anti-K2NiF4-type Ca4As2O by r2SCAN+rVV10 => second-order elastic constant C33 123.2 GPa, second-order elastic constant C44 42.08 GPa, Poisson's ratio (Hill) 0.206, longitudinal sound speed in the polycrystalline material 6.053 km s⁻¹, isotropic aggregate VS 3.685 km s⁻¹, Debye temperature ΘD from the average sound velocity 430.1 K